At the PET-OMat-S (machine-learned potential) level, GaHf2Rh (space group Pmmm) shows an energy of formation of -0.59 eV per atom.